{"compound": "GaAl₃AsSb₃", "space_group": "P3m1, no. 156", "method": "DFT-PBEsol", "remark": "without LO-TO splitting", "highest zone-center phonon [cm-1]": 349}
{"compound": "TiPt₄Al", "space_group": "Cmmm, no. 65", "system": "(001)-plane biaxial strain: +3%", "method": "MVS", "density of states within about 0.2 eV of the Fermi level [states/eV per atom]": 0.429}
{"compound": "CoMo₃", "space_group": "C2/m, no. 12", "method": "DFT-r2SCAN", "magnetic moment [μB/atom]": 0.5}
{"compound": "Pt₂Si", "space_group": "I4/mmm, no. 139", "system": "(100)-plane biaxial strain: +2.4%", "method": "PET-OMAD-S (machine-learned potential)", "remark": "doubtful", "energy relative to the unstrained cell [meV/atom]": 9.825, "mean in-plane stress, positive in tension [GPa]": 3.927}